Formula  Space group  System  Functional  Remark  Substitution energy [eV]
calcium scandate  Cmcm  Cd_Ca defect, 1 in every 6 substituted  LDA  doubtful: it includes the strain energy of another functional's geometry  4.6
ScRuNiZn  F-43m  Hf substituting for Sc, 1 in 8  PBEsol  -  -0.5